Simulation summary

Calculations on the orthorhombic ThPd2 (130) surface (Cmcm, No. 63) with RPBE yield an adsorption energy of H by RPBE of -0.20 eV, an adsorption energy of CO by RPBE of -0.84 eV and an adsorption energy of H less that of CO by RPBE of 0.64 eV.

With RPBE, we obtain for the orthorhombic Er3Cu4Sn4 (011) surface (Immm, No. 71) an adsorption energy of H by RPBE of 0.00 eV.

With RPBE, we obtain for the alpha-ThNi2P2 (201) surface an adsorption energy of H by RPBE of -0.61 eV, an adsorption energy of CO by RPBE of -1.22 eV and an adsorption energy of H less that of CO by RPBE of 0.61 eV.

With RPBE, we obtain for the tetragonal TaPt5Si (001) surface (P4/nmm, No. 129) an adsorption energy of H by RPBE of -0.38 eV, an adsorption energy of CO by RPBE of -0.62 eV and an adsorption energy of H less that of CO by RPBE of 0.24 eV.

With RPBE, we obtain for the L12 UIr3 (111) surface an adsorption energy of H by RPBE of -0.44 eV, an adsorption energy of CO by RPBE of -1.55 eV and an adsorption energy of H less that of CO by RPBE of 1.11 eV.

Calculations on the (100) surface of RhPtGe2 (P21/c) with RPBE yield an adsorption energy of H by RPBE of -0.08 eV, an adsorption energy of CO by RPBE of -0.44 eV and an adsorption energy of H less that of CO by RPBE of 0.36 eV.

Calculations on the (01-12) surface of PdTl2 (P-3m1) with RPBE yield an adsorption energy of H by RPBE of 0.15 eV, an adsorption energy of CO by RPBE of -0.68 eV and an adsorption energy of H less that of CO by RPBE of 0.82 eV.

Calculations on the tetragonal CaTmBC2 (110) surface (I4mm, No. 107) with RPBE yield an adsorption energy of H by RPBE of -0.13 eV.

Calculations on the cubic RhIrP (100) surface (F-43m, No. 216) with RPBE yield an adsorption energy of H by RPBE of -0.47 eV, an adsorption energy of S by RPBE of -2.00 eV and an adsorption energy of H less that of S by RPBE of 1.53 eV.

With RPBE, we obtain for the orthorhombic La2Pt2InPbGe2 (001) surface (Immm, No. 71) an adsorption energy of H by RPBE of -0.06 eV, an adsorption energy of CH3 by RPBE of 0.84 eV and an adsorption energy of H less that of CH3 by RPBE of -0.90 eV.

With RPBE, we obtain for the orthorhombic TiNbPd8 (001) surface (Amm2, No. 38) an adsorption energy of H by RPBE of -0.25 eV, an adsorption energy of OH by RPBE of 0.74 eV and an adsorption energy of H less that of OH by RPBE of -0.99 eV.

Calculations on the rock salt neptunium monoarsenide (100) surface with RPBE yield an adsorption energy of H by RPBE of 0.86 eV, an adsorption energy of CO by RPBE of -0.85 eV and an adsorption energy of H less that of CO by RPBE of 1.71 eV.